First-principles data

Within DD-RSH-CAM, interstitial Ni in FeSi-type RuSi (P213) (remark: an unsure finite-size correction; a lower state may be missing; this method missed its lab check on levels) is found to have a ZPL of the conduction-band-to-defect transition (initial charge state +1) of 0.30 eV, a relaxation energy for electron capture in charge state +1 of 0.06 eV, an Eem (radiative e⁻ capture, initial charge +1) of 0.24 eV and a full width at half maximum of the emission band at 300 K for electron capture at charge +1 of 0.13 eV. A Cr-on-Ge substitution (Cr_Ge) in GeSi3 (P-4m2) (ordered phase of the alloy) was studied in DD-RSH-CAM (remark: may be too deep; this method missed its lab check on levels), where its zero-phonon line for hole capture in charge state -1 equals 0.61 eV, its E_rel (h⁺ capture at q = -1) equals 0.15 eV, its mean energy of the phonons coupled to hole capture by a centre of charge -1 equals 29 meV, its HR factor S, lower limit (h⁺ capture, charge state -1) equals 5.0, its classical nonradiative hole-trapping barrier (defect charge -1 before capture) equals 0.37 eV and its PL peak position for radiative hole capture by the -1 charge state equals 0.46 eV. Within DD-RSH-CAM, a Cr-on-Si substitution (Cr_Si) in 4H-silicon carbide (Wyckoff 2b site, 4-fold coordinated by C, mean neighbour distance 1.89 Å) (remark: this method missed its lab check on levels) is found to have a zero-phonon line for hole capture in charge state -1 of 2.23 eV, an E_rel (h⁺ capture at q = -1) of 0.43 eV, a mean energy of the phonons coupled to hole capture by a centre of charge -1 of 85 meV, a HR factor S, lower limit (h⁺ capture, charge state -1) of 5.1, a classical nonradiative hole-trapping barrier (defect charge -1 before capture) of 1.86 eV and a PL peak position for radiative hole capture by the -1 charge state of 1.80 eV. Within DD-RSH-CAM, interstitial P (P_i) in zinc-blende cadmium sulphide (F-43m) (remark: a lower state may be missing; a charge may not be stable; this method missed its lab check on levels) is found to have a ZPL of the conduction-band-to-defect transition (initial charge state +2) of 1.41 eV, a relaxation energy for electron capture in charge state +2 of 0.71 eV, an Eem (radiative e⁻ capture, initial charge +2) of 0.70 eV and a full width at half maximum of the emission band at 300 K for electron capture at charge +2 of 0.47 eV. Interstitial Fe (Fe_i) in B-tantala was studied in DD-RSH-CAM (remark: a lower state may be missing; this method missed its lab check on levels), where its zero-phonon line for hole capture in charge state +2 equals 3.67 eV, its E_rel (h⁺ capture at q = +2) equals 1.23 eV, its mean energy of the phonons coupled to hole capture by a centre of charge +2 equals 69 meV, its HR factor S, lower limit (h⁺ capture, charge state +2) equals 17.8, its classical nonradiative hole-trapping barrier (defect charge +2 before capture) equals 1.22 eV and its PL peak position for radiative hole capture by the +2 charge state equals 2.44 eV. Within DD-RSH-CAM, interstitial Pt (Pt_i) in cubic indium arsenide (F-43m) (remark: a lower state may be missing; this method missed its lab check on levels) is found to have a ZPL of the conduction-band-to-defect transition (initial charge state +1) of 0.27 eV, a relaxation energy for electron capture in charge state +1 of 0.15 eV, an average phonon energy ⟨ħω⟩ for electron trapping at a defect of charge +1 of 19 meV, a lower limit on the Huang–Rhys factor for electron capture by a center of charge +1 of 7.9 and a classical NMP barrier (e⁻ capture, initial charge state +1) of 0.03 eV. Interstitial Cr (Cr_i) in InAl7N8 (Cm) (ordered phase of the alloy) was studied in HSE (remark: a lower state may be missing; this method missed its lab check on levels), where its ZPL of the conduction-band-to-defect transition (initial charge state +3) equals 2.70 eV, its relaxation energy for electron capture in charge state +3 equals 1.04 eV, its average phonon energy ⟨ħω⟩ for electron trapping at a defect of charge +3 equals 71 meV, its lower limit on the Huang–Rhys factor for electron capture by a center of charge +3 equals 14.5, its classical NMP barrier (e⁻ capture, initial charge state +3) equals 0.67 eV and its Eem (radiative e⁻ capture, initial charge +3) equals 1.66 eV. Interstitial C (C_i) in zinc-blende boron phosphide (F-43m) was studied in r2SCAN with HSE06 band edges (remark: a lower state may be missing), where its zero-phonon line for hole capture in charge state 0 equals 1.05 eV. Nb on Hf's site in monoclinic HfO2 (P21/c) was studied in DD-RSH-CAM (remark: this method missed its lab check on levels), where its zero-phonon line for hole capture in charge state 0 equals 4.33 eV, its E_rel (h⁺ capture at q = 0) equals 1.00 eV, its mean energy of the phonons coupled to hole capture by a centre of charge 0 equals 81 meV, its HR factor S, lower limit (h⁺ capture, charge state 0) equals 12.4, its classical nonradiative hole-trapping barrier (defect charge 0 before capture) equals 2.75 eV and its PL peak position for radiative hole capture by the 0 charge state equals 3.33 eV. A Nb-on-Zr substitution (Nb_Zr) in zirconium dioxide (Pca2_1) was studied in r2SCAN with HSE06 band edges (remark: this method missed its lab check on levels), where its zero-phonon line for hole capture in charge state 0 equals 3.99 eV, its E_rel (h⁺ capture at q = 0) equals 0.77 eV, its mean energy of the phonons coupled to hole capture by a centre of charge 0 equals 74 meV, its HR factor S, lower limit (h⁺ capture, charge state 0) equals 10.5, its classical nonradiative hole-trapping barrier (defect charge 0 before capture) equals 3.34 eV and its 300 K emission peak width (FWHM) for capture of a VBM hole by the 0 charge state equals 0.60 eV. Within r2SCAN with HSE06 band edges, interstitial P (P_i) in sellaite (magnesium fluoride) (remark: a lower state may be missing; an unsure finite-size correction) is found to have a ZPL of the conduction-band-to-defect transition (initial charge state +2) of 4.89 eV, a relaxation energy for electron capture in charge state +2 of 2.41 eV, an average phonon energy ⟨ħω⟩ for electron trapping at a defect of charge +2 of 54 meV, a lower limit on the Huang–Rhys factor for electron capture by a center of charge +2 of 45.0, a classical NMP barrier (e⁻ capture, initial charge state +2) of 0.64 eV and a full width at half maximum of the emission band at 300 K for electron capture at charge +2 of 0.96 eV. Bi on Ga's site in alpha-Ga2O3 (R-3c) was studied in r2SCAN with HSE06 band edges (remark: a charge may not be stable), where its ZPL of the conduction-band-to-defect transition (initial charge state +2) equals 2.39 eV, its relaxation energy for electron capture in charge state +2 equals 1.20 eV, its average phonon energy ⟨ħω⟩ for electron trapping at a defect of charge +2 equals 75 meV, its lower limit on the Huang–Rhys factor for electron capture by a center of charge +2 equals 15.9, its classical NMP barrier (e⁻ capture, initial charge state +2) equals 0.30 eV and its full width at half maximum of the emission band at 300 K for electron capture at charge +2 equals 0.75 eV.